First-principles data

| Formula | Space group | System | Method | Remark | Result |
|---|---|---|---|---|---|
| HfAgGe | I4/mmm | neutral Ag-on-Ge antisite, 30-atom cell | GGA-PBE | - | mean density of states in a window of roughly ±0.4 eV centred on E_F 0.355 states/eV per atom |
| HfZrSe4 | R-3m | neutral vacancy on the Zr sublattice, 24-atom cell | r2SCAN meta-GGA | - | mean density of states in a window of roughly ±0.4 eV centred on E_F 0.150 states/eV per atom |
| A15 Nb3Ga | Pm-3n | Al atom occupying a Ga lattice site, 12.5% Al | r2SCAN meta-GGA | - | mean density of states in a window of roughly ±0.4 eV centred on E_F 1.185 states/eV per atom |
| ZrTaC2 | R-3m | neutral Zr antisite on the Ta site, 28-atom cell | GGA-PBEsol | - | mean density of states in a window of roughly ±0.4 eV centred on E_F 0.267 states/eV per atom |
| nickeline (NiAs) | P63/mmc | (11-20) surface, 3.6 Å film | DFT-LDA | - | mean density of states in a window of roughly ±0.4 eV centred on E_F 0.519 states/eV per atom |
| Ge3C | R3m | P atom occupying a Ge lattice site (site 9 of 12), 2.78% P | GFN1-xTB (tight binding) | - | mean density of states in a window of roughly ±0.4 eV centred on E_F 0.170 states/eV per atom |
| Fe5Co2 | Fmmm | Pt atom occupying a Co lattice site, under +1.2% of biaxial strain in the (001) plane ({110} on the underlying cubic axes), 25% Pt | DFT-LDA | - | mean density of states in a window of roughly ±0.4 eV centred on E_F 1.145 states/eV per atom; DOS spin polarization near E_F -22.13 %; total spin magnetic moment of the cell 29.76 Bohr magnetons; maximum spin magnetic moment on a single atom 2.611 Bohr magnetons |
| Si2CGe | R3m | - | GFN1-xTB (tight binding) | - | mean density of states in a window of roughly ±0.4 eV centred on E_F 0.133 states/eV per atom |
| TaNbN2 | P-6m2 | C atom occupying a N lattice site, 1 in 24 | GGA-PBEsol | - | mean density of states in a window of roughly ±0.4 eV centred on E_F 0.215 states/eV per atom |
| body-centered cubic V | - | substitutional Hf dopant, 1 in 32 | GGA-PBEsol | - | mean density of states in a window of roughly ±0.4 eV centred on E_F 1.626 states/eV per atom |
| Ga2AsSb | P3m1 | - | AM05 | - | mean density of states in a window of roughly ±0.4 eV centred on E_F 0.049 states/eV per atom |
| Hf2CrN3 | P-3m1 | Zr atom occupying a Hf lattice site, 25% Zr | DFT-LDA | - | mean density of states in a window of roughly ±0.4 eV centred on E_F 0.357 states/eV per atom; DOS spin polarization near E_F -5.71 %; total spin magnetic moment of the cell 3.718 Bohr magnetons; maximum spin magnetic moment on a single atom 1.897 Bohr magnetons |
| TiW3Te6S2 | - | atomically thin sheet | revPBE | - | mean density of states in a window of roughly ±0.4 eV centred on E_F 0.456 states/eV per atom |
| Ag6SbAsO8 | P23 | - | GGA-PBEsol | - | mean density of states in a window of roughly ±0.4 eV centred on E_F 0.372 states/eV per atom; enthalpy of mixing ΔH_mix from the P-43n end members Ag3AsO4 and Ag3SbO4 4.899 meV atom⁻¹ |
| Li15Si4 | I-43d | neutral Si interstitial, 38-atom cell | PBE+D4 | - | mean density of states in a window of roughly ±0.4 eV centred on E_F 0.157 states/eV per atom |
| WMoCSi | P3m1 | neutral Si vacancy, 36-atom cell | r2SCAN meta-GGA | - | mean density of states in a window of roughly ±0.4 eV centred on E_F 0.465 states/eV per atom |
| NbV3O8 | Cmmm | neutral V vacancy (site 1 of 2), 24-atom cell | GGA-PBEsol | - | mean density of states in a window of roughly ±0.4 eV centred on E_F 0.355 states/eV per atom; DOS spin polarization near E_F 63.70 %; total spin magnetic moment of the cell 2.986 Bohr magnetons; maximum spin magnetic moment on a single atom 1.112 Bohr magnetons |
| TaNbAl6 | C2/m | - | LDA (VWN) | - | mean density of states in a window of roughly ±0.4 eV centred on E_F 0.166 states/eV per atom |
| Au3Ag3Sn2 | P-6m2 | - | GGA-PBE | doubtful | mean density of states in a window of roughly ±0.4 eV centred on E_F 0.310 states/eV per atom |
| A15 Mo3Si | Pm-3n | As atom occupying a Si lattice site, 1 in 8 | GGA-PBE | - | mean density of states in a window of roughly ±0.4 eV centred on E_F 0.492 states/eV per atom |
| TaSnSe4 | P-3m1 | Zr atom occupying a Ta lattice site, 1 in 4 | rev-vdW-DF2 | - | mean density of states in a window of roughly ±0.4 eV centred on E_F 0.296 states/eV per atom |
| CoNi3Si8 | Pm-3m | Pt atom occupying a Ni lattice site, 1 in 6 | GGA-PBE | - | mean density of states in a window of roughly ±0.4 eV centred on E_F 0.227 states/eV per atom |
| TaNbMo2As8 | P1 | - | DFT-LDA | - | mean density of states in a window of roughly ±0.4 eV centred on E_F 0.409 states/eV per atom; enthalpy of mixing ΔH_mix from the Cm end members NbMoAs4 and TaMoAs4 -0.086 meV atom⁻¹ |
| Au2PbP2 | Cmcm | Cd atom occupying an Au lattice site (2-fold site), 1 in 12 | GGA-PBEsol | - | mean density of states in a window of roughly ±0.4 eV centred on E_F 0.313 states/eV per atom |